Formula  Space group  Theory  E_form [eV per atom]
Sb₄O₄SeTe  C2/m  MACE-MPA-0 (machine-learned potential)  -0.93
Cd₄SSeTe₂  Pmm2  rVV10  -0.37
Cs₂Cu₃FeO₄  Ibam  PBE+U  -1.00
LiBaP  P6̄m2  PET-MAD-S 1.6 (machine-learned potential)  -1.08